DFT results

When B4Mn (#71) is calculated with TM, the DOS near EF (about ±0.2 eV) is 0.121 states/eV per atom, the spin polarization P close to the Fermi level is -20.26 % and the maximum site-projected spin moment is 0.614 Bohr magnetons.
When Ga5N3PAs (Imm2) is calculated with r2SCAN, the DOS near EF (about ±0.2 eV) is 0.059 states/eV per atom.
When Ta8Co (I4/mmm) (-3% biaxial strain in the (001) plane, other dimensions held) is calculated with r2SCAN+rVV10, the DOS near EF (about ±0.2 eV) is 0.726 states/eV per atom, the energy relative to the unstrained structure is 48.90 meV atom⁻¹ and the avg. in-plane stress (+ = tension) is -16.55 GPa.
When AuPt5 (#123) is calculated with LDA, the DOS near EF (about ±0.2 eV) is 1.444 states/eV per atom.
When Al3Cu7 (#8) is calculated with PBEsol, the DOS near EF (about ±0.2 eV) is 0.229 states/eV per atom.
When Ga2Pd5Sr (#71) (biaxial ε∥ = -2.4%, (100) plane) is calculated with r2SCAN, the DOS near EF (about ±0.2 eV) is 0.271 states/eV per atom, the energy relative to the unstrained structure is 12.48 meV atom⁻¹ and the avg. in-plane stress (+ = tension) is -4.812 GPa.
We ran PBEsol on MoS3Sr (#221) (4.5 GPa) and found that its DOS near EF (about ±0.2 eV) is 0.471 states/eV per atom.
When Nb6Cr2Sn (Imm2) is calculated with LDA, the DOS near EF (about ±0.2 eV) is 1.046 states/eV per atom.
We ran LDA on BaCu2MgP2 (#164) (biaxially strained by +3% in the (10-10) plane, cell otherwise fixed) and found that its DOS near EF (about ±0.2 eV) is 0.123 states/eV per atom.
When Au2PdY4Zn (#166) is calculated with PBEsol, the DOS near EF (about ±0.2 eV) is 0.607 states/eV per atom, the G_VRH is 34.26 GPa, the VRH-averaged elastic modulus E is 91.19 GPa, the elastic tensor component C11 is 137.0 GPa, the elastic tensor component C12 is 69.88 GPa and the elastic tensor component C13 is 63.24 GPa.
When CsCl-type LaP is calculated with HSE12s, the DOS near EF (about ±0.2 eV) is 0.210 states/eV per atom and the avg. Fermi velocity vF is 5.022 10⁵ m/s.
When Al4CdGa2La (#123) is calculated with PBEsol+D3, the DOS near EF (about ±0.2 eV) is 0.347 states/eV per atom.
When Cu7Ni2 (#71) (lattice fixed to that of Ag2Cu7) is calculated with r2SCAN, the DOS near EF (about ±0.2 eV) is 0.540 states/eV per atom, the spin polarization P close to the Fermi level is -42.45 % and the maximum site-projected spin moment is 0.678 Bohr magnetons.
We ran r2SCAN on TiVN2 (R-3m) (-2.25% biaxial strain in the (0001) plane) and found that its DOS near EF (about ±0.2 eV) is 0.586 states/eV per atom, its energy relative to the unstrained structure is 17.29 meV atom⁻¹ and its avg. in-plane stress (+ = tension) is -13.41 GPa.
We ran mBEEF on Al4Co5 (#139) (biaxial ε∥ = -4.5%, (001) plane) and found that its DOS near EF (about ±0.2 eV) is 0.442 states/eV per atom, its spin polarization P close to the Fermi level is 3.17 % and its maximum site-projected spin moment is 1.325 Bohr magnetons.
We ran PBEsol on AlB2-type B2Ta (+2.4% strain applied along the [11-20] axis) and found that its DOS near EF (about ±0.2 eV) is 0.328 states/eV per atom, its avg. Fermi velocity vF is 8.716 10⁵ m/s, its energy relative to the unstrained structure is 7.881 meV atom⁻¹ and its uniaxial normal stress (compression negative) is 11.38 GPa.